Computed values

α-AlF3(01-12) at its sixfold site, reaction Al* + 3 F* + PEt3(g) → Al vacancy + AlF3(PEt3)(g) at a top Al atom (originally bonded to 6 F), 1.92 nm² cell by r2SCAN+rVV10 (remark: not checked against measurements) => overall reaction energy per atom removed 3.97 eV